Calculated properties

We ran r2SCAN+rVV10 on BaYAgSe3 (Cmcm) and found that its shear modulus μ is 27 GPa and its Young's modulus E is 69 GPa.
When Ca5Ti2N6 (#15) is calculated with r2SCAN, the shear modulus μ is 39 GPa and the Young's modulus E is 102 GPa.
When Ta5VC6 (#12) is calculated with r2SCAN+rVV10, the shear modulus μ is 228 GPa and the Young's modulus E is 553 GPa.
We ran r2SCAN+rVV10 on Cu2HgIn2S5 (Cm) and found that its shear modulus μ is 23 GPa and its Young's modulus E is 62 GPa.